Computed values

DFT-LDA gives a Zr substitutional on Y (14-fold site) in In₂RuY₆ (P31m, No. 157) (1/18 substitution) (remark: doubtful: it includes the strain energy of another functional's geometry) a substitution energy of 0.10 eV.
SevenNet-l3i5 (machine-learned potential) predicts that a Cu substitutional on Ag in chalcopyrite GaAgS₂ (I4̄2d, No. 122) (1/8 substitution) has a substitution energy of -0.05 eV.